First-principles data

crystal	symmetry	theory	result
Mg12InGa6	R-3, rhombohedral	r²SCAN	ħω_p (intraband, unscreened) 5.26 eV; smallest eigenvalue of the unscreened plasma frequency tensor 5.20 eV; ħω of the lowest plasmon 12.42 eV; LSPR quality factor −ε′/ε″ (λ = 633 nm) 1.5; solar absorptance at zero transmittance 16 %; luminous transmittance of a 10 nm thick film 14 %
SrLaSn6	P4/mmm, tetragonal	r²SCAN	ħω_p (intraband, unscreened) 6.07 eV; smallest eigenvalue of the unscreened plasma frequency tensor 5.90 eV; ħω of the lowest plasmon 13.18 eV; LSPR quality factor −ε′/ε″ (λ = 633 nm) 1.2; solar absorptance at zero transmittance 22 %; luminous transmittance of a 10 nm thick film 21 %
Pd5Pt6Bi	Immm, orthorhombic	r²SCAN	ħω_p (intraband, unscreened) 3.37 eV; smallest eigenvalue of the unscreened plasma frequency tensor 3.18 eV; ħω of the lowest plasmon 21.92 eV; LSPR quality factor −ε′/ε″ (λ = 633 nm) 0.64; solar absorptance at zero transmittance 28 %; luminous transmittance of a 10 nm thick film 20 %
Y3TiNi8	R3m, rhombohedral	r²SCAN	ħω_p (intraband, unscreened) 2.45 eV; smallest eigenvalue of the unscreened plasma frequency tensor 2.16 eV; ħω of the lowest plasmon 9.68 eV; LSPR quality factor −ε′/ε″ (λ = 633 nm) 0.46; solar absorptance at zero transmittance 35 %; luminous transmittance of a 10 nm thick film 22 %
Sr2Cu3P4	Ibam	r²SCAN	ħω_p (intraband, unscreened) 3.28 eV; smallest eigenvalue of the unscreened plasma frequency tensor 2.78 eV; ħω of the lowest plasmon 0.92 eV; photon-energy span of the clear window above the plasmon 0.00 eV; solar absorptance at zero transmittance 63 %; luminous transmittance of a 10 nm thick film 37 %
CmAuAl4Ge2	R-3m, rhombohedral	r²SCAN	ħω_p (intraband, unscreened) 3.70 eV; smallest eigenvalue of the unscreened plasma frequency tensor 1.70 eV; ħω of the lowest plasmon 15.34 eV; solar absorptance at zero transmittance 51 %; luminous transmittance of a 10 nm thick film 21 %; hyperbolic bandwidth 0.18 eV
CaAg3Au2	C2/m	r²SCAN	ħω_p (intraband, unscreened) 5.14 eV; smallest eigenvalue of the unscreened plasma frequency tensor 3.88 eV; ħω of the lowest plasmon 7.41 eV; LSPR quality factor −ε′/ε″ (λ = 633 nm) 1.5; solar absorptance at zero transmittance 25 %; luminous transmittance of a 10 nm thick film 40 %
Sr4BiP2	I-42d, tetragonal	r2SCAN+rVV10	ħω_p (intraband, unscreened) 1.65 eV; ħω of the lowest plasmon 12.69 eV; solar absorptance at zero transmittance 72 %; luminous transmittance of a 10 nm thick film 78 %; hyperbolic bandwidth 0.00 eV; ⟨ε_2^inter⟩ (800–2500 nm) 7.0
SrPt3Ge	P4/nmm	r²SCAN	ħω_p (intraband, unscreened) 3.17 eV; smallest eigenvalue of the unscreened plasma frequency tensor 2.74 eV; ħω of the lowest plasmon 13.04 eV; LSPR quality factor −ε′/ε″ (λ = 633 nm) 0.16; solar absorptance at zero transmittance 40 %; luminous transmittance of a 10 nm thick film 20 %
Y2RuIrGa	Imm2	r²SCAN	ħω_p (intraband, unscreened) 3.66 eV; smallest eigenvalue of the unscreened plasma frequency tensor 2.95 eV; ħω of the lowest plasmon 12.78 eV; solar absorptance at zero transmittance 45 %; luminous transmittance of a 10 nm thick film 31 %; hyperbolic bandwidth 0.00 eV
YSc3	Imm2, orthorhombic	r²SCAN	ħω_p (intraband, unscreened) 2.72 eV; smallest eigenvalue of the unscreened plasma frequency tensor 2.40 eV; ħω of the lowest plasmon 7.18 eV; solar absorptance at zero transmittance 45 %; luminous transmittance of a 10 nm thick film 24 %; hyperbolic bandwidth 0.00 eV
BaNi3Ge2	C2/m, monoclinic	r²SCAN	ħω_p (intraband, unscreened) 2.86 eV; smallest eigenvalue of the unscreened plasma frequency tensor 1.85 eV; ħω of the lowest plasmon 12.51 eV; LSPR quality factor −ε′/ε″ (λ = 633 nm) 0.30; solar absorptance at zero transmittance 42 %; luminous transmittance of a 10 nm thick film 39 %